First-principles data

gaseous GeCl3(OAc)⁺, doublet, cation of: (acetato)trichlorogermane; ωB97X-D3(BJ); minimum Cl-Ge-O angle 54 degrees; maximum Cl-Ge-O angle 121 degrees; O–Ge–O interatomic angle 46 degrees
gaseous GeCl3(OAc)⁻, doublet, anion of: (acetato)trichlorogermane; ωB97X-D3(BJ); minimum Cl-Ge-O angle 85 degrees; maximum Cl-Ge-O angle 147 degrees; O–Ge–O interatomic angle 51 degrees